Simulation summary

r2SCAN+rVV10 shifted to the HSE06 gap run on PtS6Br2 (P-1) finished: long-wavelength refractive index = 2.49, optical permittivity ε_opt = 6.18, n at 589 nm = 2.67, birefringence in the long-wavelength limit = 0.526, Δn(589 nm) = 0.598, photon energy at which the direct absorption coefficient reaches 1 μm⁻¹ = 2.72 eV
DFT (r2SCAN) run on SnIrMg (Pnma) finished: reflectance (λ = 450 nm) = 35 %, reflectance (λ = 550 nm) = 45 %, reflectance (λ = 633 nm) = 48 %, reflectance (λ = 650 nm) = 49 %
DFT (r2SCAN) run on Ni3Mo2Si Laves phase finished: formation energy from the elements = -0.34 eV/atom
DFT (r2SCAN) run on TaMo5 (Cmmm) finished: shortest Mo–Mo distance = 2.71 Å, distance between the nearest tantalum and molybdenum atoms = 2.75 Å
DFT (r2SCAN) run on Ga3Fe5Ge2 (Cmcm) finished: magnetic moment = 0.00 Bohr magnetons per atom
DFT (r2SCAN) run on AuNi2Ca6 (Immm) finished: electron count per formula unit in the interstitial region = 0.85
DFT (r2SCAN) run on Al2Co3Ti (Cmmm) (remark: metallic, and in good metals electrons carry most of the heat) finished: bulk/shear modulus ratio = 1.46, longitudinal sound velocity vL = 7.19 km/s, vt = 4.31 km/s, average elastic wave velocity vm = 4.77 km/s, T_Debye = 619 K, κph,min = 1.7 W/(m K)
DFT (r2SCAN) run on neptunium pentoxide (P2/c), 237Np Mössbauer effect finished: mean IS (vs. NpAl2) = -28 mm/s